DFT results

| compound | symmetry | case | theory | remark | result |
|---|---|---|---|---|---|
| α-As$_{2}$Te$_{3}$ | - | substitutional molybdenum impurity at the arsenic site (Mo$_{As}$) (6-fold site), 12.5% Mo-doped | LDA | - | net μ$_{spin}$ per cell 2.97 Bohr magnetons; largest on-site spin moment 2.482 Bohr magnetons |
| Zr2V3Al | R-3m | - | HSE06 | - | bulk modulus 141 GPa |
| tetragonal EuGa$_{2}$Al$_{2}$ | No. 139 | (100) surface plane, d$_{slab}$ = 4.2 Å | HSE06 | - | net magnetization 1.53 μB/atom |
| rhombohedral MgBiO$_{3}$ | No. 146 | substitutional scandium impurity at the magnesium site (Sc$_{Mg}$) (site 2 of 2), substituted fraction x = 1/8 | r²SCAN | - | a 5.565 Å; c-axis length 14.33 Å; mean dopant-site bond length (CN = 6) 2.117 Å; lattice volume change on a per-atom basis 1.626 % |
| monoclinic CsCr$_{5}$Se$_{8}$ | No. 12 | neutral interstitial chromium (Cr$_{i}$), 28-atom supercell | r²SCAN | - | maximum host-atom displacement Δr$_{max}$ 0.525 Å |
| LaNiCu11 | P-1 | - | SG4 | - | density of states within about 0.4 eV of the Fermi energy 0.381 states/eV per atom |
| rhombohedral ordered In$_{0.5}$Ga$_{0.125}$Al$_{0.375}$Sb | No. 160 | neutral gallium on the indium site (Ga$_{In}$) (site 1 of 2), 32-atom supercell | PBEsol | - | calculated energy gap between occupied and unoccupied states 0.068 eV |
| B20 RuGe | - | substitutional silicon impurity at the ruthenium site (Si$_{Ru}$), substituted fraction x = 1/16 | BLYP | doubtful: it includes the strain energy of another functional's geometry | ΔE$_{sub}$ 1.72 eV |